Mn₂Cr₃AlS₈ in R3̄m
functional: PET-OMat-S (machine-learned potential)
E_f: -0.8 eV/atom

Pd₆AuCu₂Sn₃ in Pmmm
functional: r2SCAN+SOC
remark: doubtful: it includes the strain energy of another functional's geometry
E_f: -0.3 eV/atom

half-Heusler ErNiSb in F-43m
functional: r2SCAN
E_f: -1.0 eV/atom

Pt₇Ge in Fm3̄m
functional: r2SCAN
E_f: -0.1 eV/atom

Sr₂SiH₈ in C2/m
functional: r2SCAN
E_f: -0.3 eV/atom

Ba₃SiN₃ in R3̄
functional: HSE06
remark: doubtful: two programs disagree under PBEsol
E_f: -0.8 eV/atom

Cs2MnFeC6N6 in Fm-3m
functional: vdW-DF-cx
remark: doubtful: it includes the strain energy of another functional's geometry
E_f: -0.2 eV/atom

RuPd₂Pt₆ in Immm
functional: GAM
remark: doubtful: it includes the strain energy of another functional's geometry
E_f: 0.1 eV/atom

CsRbLi₂Te₂ in P4mm
functional: r2SCAN
E_f: -1.3 eV/atom

Sr2ZnO3 in P-3m1
functional: PBEsol+D3(BJ)
E_f: -2.3 eV/atom

MnPt₂Ga in Fm3̄m
functional: AM05
remark: doubtful: it includes the strain energy of another functional's geometry
E_f: -0.4 eV/atom

Li3GaH6 in C2/m
functional: vdW-DF2
remark: doubtful: it includes the strain energy of another functional's geometry
E_f: -0.3 eV/atom

Mn₂IrN in P6̄m2
functional: r2SCAN+rVV10
remark: doubtful: it includes the strain energy of another functional's geometry
E_f: -0.2 eV/atom

Ag₂CdSiSe₂Te₂ in Pc
functional: HSE06
E_f: -0.4 eV/atom

Cu₂ZnIn₂S₅ in Cm
functional: SG4
remark: doubtful: it includes the strain energy of another functional's geometry
E_f: -0.5 eV/atom

MoAg in Pm3̄m
functional: LDA
E_f: 0.9 eV/atom

MgHg7S4Se4 in P3m1
functional: PET-OMat-S (machine-learned potential)
E_f: -0.3 eV/atom

Ba₅Sr₃Ca₂Zn₂ in I4mm, I4mm order with 47% unlike pairs
functional: rev-vdW-DF2
remark: doubtful: it includes the strain energy of another functional's geometry
E_f: -0.1 eV/atom

CrCo₅ in Cmmm
functional: PBEsol
remark: doubtful
E_f: 0.0 eV/atom

Rh₂Co₃PtAl₂ in Pmmm
functional: r2SCAN
E_f: -0.4 eV/atom

Re₃Si in Pm3̄n
functional: PBEsol
E_f: 0.2 eV/atom
expt.: Re3Si (phase not stated): formation enthalpy -12.6 kcal/mol (298 K)

VCu3 in Fm-3m
functional: OFR2
E_f: 0.2 eV/atom

SrHOBr in C2/m
functional: SevenNet-l3i5 (machine-learned potential)
E_f: -2.0 eV/atom

In₅C₃As in P6₃mc
functional: SOGGA11
E_f: 0.7 eV/atom

SnGe8C in R3m
functional: LDA
remark: doubtful: it includes the strain energy of another functional's geometry
E_f: 0.3 eV/atom

BiSbOSe2 in Cmc21
functional: WC
remark: doubtful: it includes the strain energy of another functional's geometry
E_f: -0.6 eV/atom

YMnPdGe₂ in I4̄m2
functional: GAM
E_f: -0.4 eV/atom

Ta4AlSn in I422
functional: RPA@r2SCAN
E_f: 0.0 eV/atom

ScGe₂BiTe₅ in P3m1
functional: rev-vdW-DF2
E_f: -0.4 eV/atom

Ni₃In₂ in P3̄m1
functional: TPSS
remark: doubtful: it includes the strain energy of another functional's geometry
E_f: 0.0 eV/atom

Au₃AsSeS₂ in Cm
functional: optB88-vdW
E_f: 0.0 eV/atom

Ti3Ir2PdGaAl2 in Amm2
functional: PBEsol
E_f: -0.8 eV/atom